1. Ni2Ru4Pt3 (C2/m): r²SCAN volume 13 Å³ per atom
2. Co2NbB2 (I4/mmm): r²SCAN E_f -0.5 eV/atom
3. CoHf2 (C2/m): r²SCAN CIE 1976 lightness 80, a* (CIELAB colour) -1, b* 4, C*_ab 4
4. Ca2AgGe (Fm-3m): r²SCAN real part of the dielectric function at 633 nm -0.70, imaginary part of the relative permittivity at 633 nm 20